formula	symmetry	system	theory	remark	result
SiI2N(C(CH3)(NCH3))(CH3)* → SiIN(C(CH3)(NCH3))(CH3)* + I* on the Si-terminated IrSi(011) surface (b < a < c)	-	-	RPBE//rev-vdW-DF2	no saddle, as the path falls straight to the products	barrier along the proposed path, relative to the adsorbed reactant 0.22 eV
o-HfO2	Pca21	V_Hf, charge -1, spin 1/2, about C1 symmetry, nucleus: Hf with 7 O at 1.98 to 2.27 Å, 4.59 Å from the atom with the most spin	HSE	the state is in doubt; the electron may be partly the host's own; the isotropic part lacks core polarization	¹⁷⁷Hf principal hyperfine coupling constant (smallest in magnitude) -0.74 MHz; principal component of A(¹⁷⁷Hf) with the second-largest magnitude -0.77 MHz; ¹⁷⁷Hf A-tensor eigenvalue of largest magnitude 1.09 MHz